First-principles data

Crystal, Space group, Method, Volume [Å^3/atom]
C22H26N4O2S2, P-1, r²SCAN+rVV10, 9.2